Crystal & Symmetry & Theory & Remark & Result \\
\hline
NaSm$_3$Ti$_2$Sb$_2$O$_{14}$ & #12 & HSE06 & 4f levels left out & calculated least direct gap 4.05 eV; calculated band gap with spin-orbit coupling 4.00 eV; calculated least direct gap with spin-orbit coupling 4.00 eV \\
CrUS$_4$ & #10 & HSE06 & - & calculated least direct gap 1.86 eV \\
C$_6$H$_{18}$Mn$_2$O$_{16}$ & #2 & r2SCAN+U+rVV10 & - & calculated least direct gap 3.76 eV \\
K2Pu(BO3)2 & R-3m & HSE06 & - & calculated least direct gap 2.77 eV \\
NaTiSi$_2$O$_6$ & #2 & HSE06 & - & calculated least direct gap 3.03 eV \\
Sc2WO6 & P321 & GW (G0W0 from r2SCAN) & - & calculated least direct gap 4.96 eV; quasiparticle weight at valence top 0.74; quasiparticle weight at conduction bottom 0.79; calculated band gap with spin-orbit coupling 4.78 eV; calculated least direct gap with spin-orbit coupling 4.89 eV \\
Cr2TiO4 & I41/amd & HSE06 & - & calculated least direct gap 2.94 eV \\
monoclinic sodium uranium selenide (Na₅USe₅) & C2/m & HSE06 & - & calculated least direct gap 2.04 eV \\
YSbO$_4$ & #14 & HSE06 & - & calculated least direct gap 4.46 eV; calculated band gap with spin-orbit coupling 4.36 eV; calculated least direct gap with spin-orbit coupling 4.46 eV \\
C11H14OS & P-1 & HSE06 & - & calculated least direct gap 4.24 eV; calculated band gap with spin-orbit coupling 4.14 eV \\
C$_{14}$H$_{12}$CaN$_2$O$_{10}$ & #2 & HSE06 & - & calculated least direct gap 3.74 eV; calculated band gap with spin-orbit coupling 3.74 eV \\
Bi$_3$AsTe$_3$ & #11 & HSE06 & - & calculated least direct gap 0.50 eV; calculated band gap with spin-orbit coupling 0.00 eV \\